Simulation summary

When an O atom (bonded to 1 In, 1 Ga and 1 Zn at 1.83 to 2.08 Å) in low-density a-InGaZnO4 model with ρ = 4.75 g·cm⁻³ (pristine structure from quench run 1) is calculated with HSE06 on r²SCAN geometries (remark: such values missed their lab check; a learned potential made the glass), the NQCC C_Q for ¹⁷O is 4.54 MHz.